DFT results

compound; symmetry; system; theory; remark; result; expt.
Pr2AlCrO6; R-3; -; DFT-r2SCAN; -; bulk modulus B 201 GPa; -
CrSiW; Cmcm, orthorhombic; -; DFT-r2SCAN; -; "rigidity modulus 150 GPa; Young's modulus E 376 GPa"; -
Co2ZrIn; Fm-3m; -; DFT-r2SCAN; -; "max. atomic moment 1.46 Bohr magnetons; saturation magnetization 0.00 T; magnitude of the spin polarisation P at the Fermi energy 0.0 %; energy change from FM to the most stable non-FM ordering -115 meV per magnetic atom"; -
CdI2-type Cl2Mg; -; -; DFT-HSE06; -; calculated bandgap 6.95 eV; Cl2Mg (R-3m): band gap 9.2 eV
KCrO2; R-3m; element: Cr; r²SCAN+U+V (U and V by linear response); -; maximum atomic moment m_max within r²SCAN+U+V 2.53 Bohr magnetons; -
Pb2Th3O8; I4/mmm; compare: mixture; RPBE; -; "GGA-RPBE atomic volume 20.44 Å3/atom; E_form (GGA-RPBE) -2.854 eV per atom"; -
orthorhombic BeSiN2; Pna21; -; DD-r²SCANH; -; minimum direct energy gap less the fundamental gap with the dielectric-dependent hybrid DD-r²SCANH 0.17 eV; -
KEu2InSe4; Cmmm; -; r²SCAN+rVV10; the magnetic order is undecided; net spin moment 1.73 μB/atom; -
Pd3PtRhZn5; R3m, rhombohedral; -; DFT-r2SCAN; -; net spin moment 0.00 μB/atom; -
AcBC2N2; P21/m, monoclinic; -; DFT-r2SCAN; -; volume 13.8 Å3/atom; -
Cl6HgPb2; P-1, triclinic; -; r²SCAN+rVV10; -; net spin moment 0.00 μB/atom; -
CrFeTe; F-43m, cubic; -; DFT-PBEsol; -; "density 8.21 g/cm³; electronic DOS g(EF) 1.11 per eV per atom"; -
Ca2Co2Si; C2/c, monoclinic; -; DFT-r2SCAN; -; net spin moment 0.00 μB/atom; -
Ti2Ni2InSb; P-4m2; -; DFT-PBE; -; calculated bandgap 0.27 eV; -
Sc2VTe4; Cm; -; r²SCAN linear response, Monte Carlo; -; T_N (linear response) 26 K; -
F6FeNb; P-1, triclinic; -; r²SCAN+U; -; calculated minimum direct energy gap 0.80 eV; -